With SevenNet-0 (machine-learned potential), we obtain for Y₂Cr₂CSi₂ (C2/m, monoclinic) a V/N of 16.5 Å3/atom.
Calculations on Sr₂TeBr₂ (R-3m, rhombohedral) with rVV10 yield a V/N of 36.9 Å3/atom.
With PET-MAD-S 1.6 (machine-learned potential), we obtain for Li2TlAsS4 (I-42m) a V/N of 22.7 Å3/atom.
With DFT (PBEsol), we obtain for La₂Ru₂Ga (C2/c, monoclinic) a V/N of 21.1 Å3/atom.
With PET-OMat-S (machine-learned potential), we obtain for CaFe3O4 (Pm-3m) a V/N of 11.5 Å3/atom.
Calculations on La₂CuPd₅Ni₄ (Cmmm, orthorhombic) with DFT (PBEsol) yield a V/N of 16.0 Å3/atom.
With r2SCAN meta-GGA, we obtain for PtSi₂ (Pnnm, orthorhombic) a V/N of 16.0 Å3/atom.
With r2SCAN meta-GGA, we obtain for NbV₃As₄Te₄ (C2, monoclinic) a V/N of 20.3 Å3/atom.